Calculated properties

DFT (r2SCAN) predicts that phosphorus in an interstitial position (P_i) in TaV2C2 [R-3m] has a binding energy of one added P atom of -0.80 eV, a volume that one added P atom takes up of 12.1 Å³ and a change of the cell's net moment with one P atom added of 0.00 μB.

DFT (r2SCAN) predicts that phosphorus in an interstitial position (P_i) in Ni13Pt2 [P-1] (remark: with one Ni atom pushed out of its site, with the framework broken) has a binding energy of one added P atom of 2.05 eV.

DFT (r2SCAN) predicts that phosphorus in an interstitial position (P_i) in rhodarsenide (Rh2As) (remark: with the framework broken) has a binding energy of one added P atom of -0.56 eV.

DFT (r2SCAN) gives phosphorus in an interstitial position (P_i) in HfTi2N4 [Cmcm] a binding energy of one added P atom of 1.03 eV, a volume that one added P atom takes up of 12.3 Å³ and a change of the cell's net moment with one P atom added of 0.00 μB.

DFT (r2SCAN) gives interstitial P in Sc4As3Te [Cmmm] a binding energy of one added P atom of -2.39 eV, a volume that one added P atom takes up of 29.6 Å³ and a change of the cell's net moment with one P atom added of 0.00 μB.

r2SCAN+rVV10 predicts that phosphorus in an interstitial position (P_i) in Hg2CdTe3 [Cc] has a binding energy of one added P atom of -2.21 eV.

DFT (r2SCAN) gives phosphorus in an interstitial position (P_i) in CaCu6O8 [Fm-3m] (remark: for that concentration alone, with the framework broken) a binding energy of one added P atom of 4.40 eV.

DFT (r2SCAN) gives phosphorus in an interstitial position (P_i) in ZrGe2 [Cmcm] (remark: sensitive to the k-mesh) a binding energy of one added P atom of -3.76 eV.